First-principles data

## indium(I) iodide (InI) [Cmcm], (010) surface plane, 18.6 Å film
DFT (LDA) results
surface energy γ: 0.21 J/m^2

## FeCo6 [R-3m]
MACE-MPA-0 (machine-learned potential) results
C$_{44}$: 57.34 GPa
Poisson's ratio (Voigt–Reuss–Hill average): 0.318
longitudinal sound velocity v$_{l}$ (polycrystalline): 5.491 km s⁻¹
polycrystalline shear wave velocity: 2.837 km s⁻¹
Θ$_{D}$ (elastic): 423.8 K